Calculated properties

1. LuAsP4 (P21/m): r2SCAN meta-GGA electron mass (normal to the bc plane) 0.33 m_e, electron mass (along c) 0.40 m_e, electron mass (along b) 0.68 m_e